Simulation summary

Fe6AlGaB (space group P-6), spins ferromagnetic by r²SCAN → density of states within about 0.2 eV of the Fermi level 0.562 states/eV per atom, spin polarisation near the Fermi level -65.30 %, largest spin moment on one atom 2.689 μB
orthorhombic FeS2 by LDA → computed band gap 0.71 eV